Calculated properties

Within a fit to the RPA's screening (on r²SCAN's bands), Y3ScO6 (Ia-3) is found to have a reciprocal screening length of 1.38 Å⁻¹. Within r2SCAN, the (10-11) facet of CoV3Hf2 (#166) (spin polarization neglected) is found to have a surface formation energy of 2.71 J m⁻². Interstitial Cl in PdSr3As2 (#62) was studied in the study of a defect (r²SCAN+rVV10, against HSE06's band edges), where its mid-gap defect formation energy in the most favourable chemical-potential limit equals 1.87 eV and its interstitial E_f at E_F = E_g/2 (elemental chemical potential) equals -2.46 eV. smithsonite (ZnCO3) (R-3c) was studied in r2SCAN, where its depth of the in-gap state of the self-trapped hole equals 1.18 eV and its hole self-trapping energy equals 0.371 eV. Within r²SCAN+rVV10, a neutral missing Zn atom in ZnAg3Ca4 (#25) (Zn-rich conditions) is found to have a formation energy E_f of 0.70 eV. The (11-20) facet of ordered CdTe0.8Se0.2 (#156) was studied in r²SCAN+rVV10, where its ionization energy equals 5.63 eV. GaTiGe (#63) was studied in r2SCAN (remark: −1.80 eV on another face), where its DFT-r2SCAN adsorption energy of atomic fluorine equals -1.202 eV. Within derived from HSE06+D3, and from the study of doping limits (r²SCAN, against HSE06's band edges), chalcopyrite AlCuTe2 is found to have a width of the Fermi-level window between the doping limits of 1.26 eV. Within r2SCAN, the (010) surface of Lu8Y7MnO24 (C2/m) is found to have a surface formation energy of 1.32 J m⁻². Within r²SCAN+rVV10, MnGeI4 (#12) is found to have a formation energy per atom of -0.56 eV atom⁻¹. α-TiY2O5 was studied in TASK, where its theoretical energy band gap equals 4.28 eV. Pt5TaTi2 (#123) was studied in r2SCAN (remark: the magnetic order is undecided), where its max. atomic moment equals 0.79 Bohr magnetons, its net magnetization equals 0.00 T, its magnitude of the spin polarization at the Fermi level equals 0.00 % and its energy of the lowest non-ferromagnetic order relative to the ferromagnetic state equals -2 meV per magnetic atom. InGeTe3 (#148) was studied in r2SCAN, where its mean atomic volume equals 33.5 Å³ per atom. V2Ca2O7 (#14) was studied in r2SCAN, where its mean atomic volume equals 14.4 Å³ per atom. Within r²SCAN+rVV10, UH2I2 (#164) is found to have a formation energy per atom of -0.81 eV atom⁻¹. Pt2NdSi2 (#129) was studied in r2SCAN, where its mean atomic volume equals 17.8 Å³ per atom. Within r2SCAN, TiAs (#225) is found to have a crystal density of 5.87 g cm⁻³, a cohesive energy per atom of 4.74 eV atom⁻¹ and a density of states at the Fermi level of 0.623 per eV per atom. Within r2SCAN, HoMgCd (P-62m) is found to have a mean atomic volume of 24.5 Å³ per atom. Within r2SCAN, Ir2Y2Si (#15) is found to have a crystal density of 9.94 g cm⁻³, a decomposition energy ΔE_d (compound minus competing phases) of 23 meV per atom, a cohesive energy per atom of 6.46 eV atom⁻¹ and a density of states at the Fermi level of 0.67 per eV per atom. pseudocubic Si3P4 (P-43m) was studied in HSE06, where its K_HSE06 equals 79 GPa, its G_HSE06 equals 64 GPa and its Young's modulus E from the HSE06 hybrid functional equals 150 GPa. SnTi2Sc (#63) was studied in r2SCAN, where its compression modulus equals 93 GPa. Within r2SCAN, the (010) facet of VTi2C2 (#12) is found to have a work function Φ of 3.98 eV. Within r²SCAN+rVV10, the (110) facet of CuRhHf4 (#123) is found to have a work function Φ of 4.07 eV. Al31FeO48 (#146) was studied in PBE0, where its crystal density equals 4.05 g cm⁻³ and its decomposition energy ΔE_d (compound minus competing phases) equals 6 meV per atom. Hf5O2 (C2/c) was studied in r2SCAN, where its formation energy per atom equals -1.64 eV atom⁻¹. Within r2SCAN, GaZr (#62) is found to have a compression modulus of 124 GPa. Within the study of doping limits (r²SCAN, against HSE06's band edges), GaScO3 (#161) is found to have an n-type Fermi-level pinning position below the conduction band edge of 1.03 eV and a p-type Fermi-level pinning energy above the valence-band maximum of 1.30 eV. Within r2SCAN, Fe3Al2B2 (Cmmm) (no spin) is found to have a mean atomic volume of 9.5 Å³ per atom. InZn2AgPo4 (#121) was studied in r²SCAN+rVV10, where its surface energy γ of the (001) face with its energetically favored termination equals 0.361 J m⁻². The (0001) surface of Co3Ru (P-6m2) was studied in RPBE, where its RPBE ΔE_ads(*H) equals -0.43 eV, its DFT-RPBE CO adsorption energy equals -1.594 eV and its RPBE adsorption energy of H relative to that of CO equals 1.17 eV. ScOBr (#59) was studied in r²SCAN+rVV10, where its theoretical energy band gap equals 3.76 eV. Within r2SCAN, the (51-1) facet of W15HfB16 (#5) is found to have a surface formation energy of 2.46 J m⁻².